First-principles data

NH2/H-terminated GaN(10-10) (NH2 on every top Ga, H on every top N) with 4.1 NH2 nm⁻² exchanged for Br, reaction NH2(surface) + 1/2 Br2(g) → Br(surface) + 1/2 N2(g) + H2(g), 0.99 nm² slab cell by rev-vdW-DF2//r2SCAN+rVV10 (remark: not checked against measurements) -> mean energy of reaction for building up this coverage from zero -0.62 eV
bare (110)-oriented tantalum surface, ordered monolayer of the thiol C6H5F9S (R-SH → RS* + ½ H2, R = 1H,1H,2H,2H-perfluorohexyl), coverage 3.26 molecules nm⁻², 1 per surface cell by r2SCAN+rVV10 on rev-vdW-DF2 geometries (remark: this kind of calculation missed its lab check; such changes were mostly too negative) -> coating-induced work function change -0.20 eV
clean GaAs(001)-β2(2×4), reaction Sb(CH3)3(g) → Sb(CH3)2* + CH3* (dissociative adsorption; Sb(CH3)2 goes to the As atom and CH3 to the Ga atom) at a threefold atom at the trench's edge and the dimer atom that it bears (bare Ga and bare As), in-plane supercell area 2.55 nm² by r2SCAN+rVV10 -> interatomic distance of the newly created Sb-As bond in the reaction product 2.64 angstrom, interatomic distance of the newly created C-Ga bond in the reaction product 1.97 angstrom
reaction of In(CH3)3 with CH3SH to form In(CH3S)(CH3)2 and CH4 in the gas phase by r2SCAN-D4//ωB97X-D3(BJ) -> enthalpy of reaction at 298 K -122.2 kJ/mol
Cl at the coincidence interface of Ru(0001) with β-Si3N4(0001), one solute atom per 1.58 nm², matched at 25:3 surface cells, rotated by 30°, Si3N4 strained by 2.6% and 2.6% by r2SCAN (remark: this method missed its lab check; an idealized interface, with no sites tried inside the Si3N4; the fracture surfaces are metastable) -> Δ(2γ_int) per solute atom in the Rice-Wang model, solute on the Ru fracture surface (negative = embrittling) -3.04 eV
H2* + O* → OH* + H* on the silicon-terminated (110) surface of Mo5Si3 by r2SCAN+rVV10//rev-vdW-DF2 (remark: the same calculation in rev-vdW-DF2 missed its lab check; DFT didn't follow the whole path) -> E_TS − E_IS, with the reactants adsorbed separately as the initial state 0.84 eV
TaP [I41md, tetragonal], unsupported (001) film with a thickness of 1.14 nm, made, non-symmetric slab, 8 layers of atoms, tantalum-terminated upper face decorated with ordered oxygen adatoms (9 nm⁻²), at 300 K, current parallel to the more resistive <100> axis in the film plane by PBEsol + non-self-consistent spin-orbit coupling on rescaled r2SCAN geometries (remark: not checked against measurements; for the clean film: functionals differ widely on its moments) -> fraction of the adsorbate-free film's ballistic conductance along the same lattice direction 0.453
O vacancy near the interface of Hf0.5Zr0.5O2 on SiO2 on Si(001), 0.1 Å into the amorphous SiO2 from interface 2, the first interface of SiO2 with Hf0.5Zr0.5O2, at a site bonded to 1 Hf + 1 Si + 1 Zr by HSE06 (remark: one site in one model) -> net spin polarization N↑ − N↓ in charge state 0 0.00 Bohr magnetons, shortest distance between neighbouring atoms across the vacancy, Si-Hf, charge state 0 2.96 angstrom